## Sn₂Ni₄Ca (#140), (101) surface plane, d_slab = 10.9 Å
HSE06 results
WF: 3.89 eV